Calculated properties

r2SCAN+rVV10 predicts that the band of the bend of OH bonded to Si (the 3rd highest in wavenumber of 3 such; 3 modes per cell) at the reacting site before the step Hf-O-H* + HfCl4 → Hf-O-HfCl3* + HCl (earlier: HfCl4 binds at O-H and loses Cl as HCl, then H2O replaces the grafted group's Cl with OH, releasing HCl (three times)) on (101)-oriented alpha-cristobalite SiO₂ with 4.9 Q3 Si-OH surface sites per nm² (1.6 nm² surface cell) (remark: such values missed their lab check in r2SCAN+rVV10; less sure, as it couples to atoms that were held) has a harmonic wavenumber of the band's lowest mode of 880 cm-1, a harmonic wavenumber of the band's highest mode of 903 cm-1, a harmonic wavenumber (as seen by a field normal to the surface) of 898 cm-1 and a harmonic wavenumber (as seen by a field parallel to the surface) of 892 cm-1. r2SCAN+rVV10 predicts that the band of the antisymmetric Mo-F stretch of F bonded to Mo (the lower in wavenumber of 2 such; 2 modes per cell) at the reacting site after the step O-MoF5* + H2O → O-MoF4(OH)* + HF (earlier: MoF6 binds at O-H and loses F as HF) on hydroxylated α-Al₂O₃(0001) with a bridging OH density of 15.3 nm⁻² (1.4 nm² surface cell) (remark: such values missed their lab check in r2SCAN+rVV10; the product may have lower forms; less sure, as it couples to atoms that were held) has a harmonic wavenumber of the band's lowest mode of 560 cm-1, a harmonic wavenumber of the band's highest mode of 578 cm-1, a harmonic wavenumber (as seen by a field normal to the surface) of 578 cm-1 and a harmonic wavenumber (as seen by a field parallel to the surface) of 564 cm-1. r2SCAN+rVV10 gives the band of the bend of SiH bonded to Ge and two Si (2 modes per cell) at the reacting site after the step Si2H6(g) → Si2H5* + H* (at two bonded surface atoms (bare Ge and bare Ge)) on otherwise H-terminated Si(110) (1.3 nm² surface cell) (remark: the product may have lower forms) a harmonic wavenumber of the band's lowest mode of 627 cm-1 and a harmonic wavenumber of the band's highest mode of 632 cm-1. r2SCAN+rVV10 predicts that the band of the C-H stretch of CH3 bonded to N (the lower in wavenumber of 2 such; 2 modes per cell) at the reacting site after the step N-H* + SiMe2(NMe2)2 → N-SiMe2(NMe2)* + HNMe2 on β-Si₃N₄(0001) with surface densities of 6.0 nm⁻² for NH₂ and 6.0 nm⁻² for NH (1.5 nm² surface cell) (remark: such values missed their lab check in r2SCAN+rVV10; the product may have lower forms) has a harmonic wavenumber of the band's lowest mode of 2919 cm-1 and a harmonic wavenumber of the band's highest mode of 2929 cm-1. r2SCAN+rVV10 predicts that the band of the bend of OH bonded to two Hf (the 2nd highest in wavenumber of 5 such; 2 modes per cell) at the reacting site after the step O-H* + HfI4 → O-HfI3* + HI on hydroxylated m-HfO₂(-111) with 2.3 terminal and 2.3 bridging OH groups per nm² (1.3 nm² surface cell) (remark: such values missed their lab check in r2SCAN+rVV10; the product may have lower forms) has a harmonic wavenumber of the band's lowest mode of 972 cm-1, a harmonic wavenumber of the band's highest mode of 988 cm-1, a harmonic wavenumber (as seen by a field normal to the surface) of 984 cm-1 and a harmonic wavenumber (as seen by a field parallel to the surface) of 978 cm-1. r2SCAN+rVV10 gives the band of the bend of GeH bonded to three Ge (4 modes per cell) at the reacting site after the step SiH4(g) → SiH3* + H* (at two bonded surface atoms (bare Ge and bare Ge)) on otherwise H-terminated Ge(110) (1.4 nm² surface cell) (remark: the product may have lower forms) a harmonic wavenumber of the band's lowest mode of 568 cm-1 and a harmonic wavenumber of the band's highest mode of 578 cm-1. r2SCAN+rVV10 predicts that the band of the antisymmetric deformation of CH3 bonded to Si (6 modes per cell) at the reacting site after the step N-H* + SiMe3(NMe2) → N-SiMe3* + HNMe2 on AlN(10-10), with one NH2 on each top Al and one H on each top N (0.9 nm² cell) (remark: the product may have lower forms) has a harmonic wavenumber of the band's lowest mode of 1428 cm-1, a harmonic wavenumber of the band's highest mode of 1457 cm-1, a harmonic wavenumber (as seen by a field normal to the surface) of 1455 cm-1 and a harmonic wavenumber (as seen by a field parallel to the surface) of 1441 cm-1. r2SCAN+rVV10 gives the band of the bend of CH bonded to three C (the lower in wavenumber of 2 such; 8 modes per cell) on diamond(100)-(2×1), with one H on each dimer atom (1.0 nm² surface cell) (remark: less sure, as it couples to atoms that were held) a harmonic wavenumber of the band's lowest mode of 1130 cm-1 and a harmonic wavenumber of the band's highest mode of 1155 cm-1.